compound	space group	system	theory	result
tetragonal Y5SiSe4	I4/m, No. 87	-	r2SCAN	phonon-limited resistivity at 300 K along the best direction in r2SCAN, with any correction for spin-orbit coupling 20.11 μΩ cm
B20 RuGe	P213, No. 198	-	r2SCAN	lattice thermal conductivity in its best direction at 300 K by the Boltzmann equation in r2SCAN 8.93 W/(m K); share of the lattice thermal conductivity in r2SCAN at 300 K that is left in grains of 50 nm 55.9 %
trigonal GaFeTa4	P3m1, No. 156	-	r2SCAN	shear modulus 59 GPa; Young's modulus 159 GPa
A15 AuV3	-	-	r2SCAN	energy of formation -0.1 eV per atom
Ga4GeSb2Se	I-42m	-	r2SCAN+rVV10	shear modulus 35 GPa; Young's modulus 87 GPa
orthorhombic GeO2	Fdd2, No. 43	(110) surface	r2SCAN	surface energy 1.0 J/m²
monoclinic Sc2GeTe4	C2/m, No. 12	temperature: 300	r2SCAN	lattice thermal conductivity along c at 300 K by the Boltzmann equation in r2SCAN 0.92 W/(m K)
rhombohedral Sn5Te6	R-3m, No. 166	-	r2SCAN	energy of formation -0.2 eV per atom
Ni2GeO4	Fd-3m	(100) surface	r2SCAN+U	surface energy 1.7 J/m²
monoclinic YSb3Te6	P21/m, No. 11	-	r2SCAN+D4 with independent particles and HSE06's gap, at long wavelengths	long-wave birefringence by independent particles 0.134; long-wave refractive index by independent particles 4.24
monoclinic Bi2K5As2	C2/m, No. 12	-	r2SCAN+rVV10	plasma frequency along a 0.52 eV; plasma frequency along b 1.87 eV; plasma frequency along c 0.68 eV; highest plasma frequency of any direction 1.87 eV
rhombohedral Sb8Te3	R-3m, No. 166	-	r2SCAN+rVV10, with independent particles	film's extinction coefficient k at 193 nm 1.58; film's refractive index n at 193 nm 1.01